DFT results

CuTiBr4 (space group P21, monoclinic) by r2SCAN+U+rVV10 (remark: the magnetic order is undecided) -> maximum local moment m_max 0.91 μB, saturation magnetic polarisation J_s 0.08 T, energy gain of the FM state over the most stable alternative spin configuration 0.0 meV per magnetic atom
CsRbAu2Cl6 (space group I-4m2) by r2SCAN+D3 -> ρ 4.74 g/cm³, E_hull (compound itself excluded from the hull) 2 meV/atom
KIr2Ge2 (space group I4/mmm, tetragonal) by r2SCAN meta-GGA -> cell volume per atom 19.7 Å3/atom
Cs2Mn4SnTe3 (space group Amm2, orthorhombic) by r2SCAN meta-GGA -> maximum local moment m_max 4.22 μB, saturation magnetic polarisation J_s 0.00 T, energy gain of the FM state over the most stable alternative spin configuration -285 meV per magnetic atom
CaMnSn (space group P-62m, hexagonal) by r2SCAN meta-GGA -> maximum local moment m_max 4.32 μB, saturation magnetic polarisation J_s 0.00 T, Fermi-level spin polarization magnitude 0.0 %, energy gain of the FM state over the most stable alternative spin configuration -116 meV per magnetic atom
Mn2SiO6 (space group P42/mnm, tetragonal) by r2SCAN meta-GGA -> maximum local moment m_max 2.40 μB, saturation magnetic polarisation J_s 0.00 T, energy gain of the FM state over the most stable alternative spin configuration -51 meV per magnetic atom
YMgPt (space group P-62m, hexagonal) by r2SCAN meta-GGA -> computed bandgap energy 0.00 eV
K3Au3Sb2 (space group R-3m, rhombohedral) by r2SCAN meta-GGA -> magnetization M 0.00 μB per atom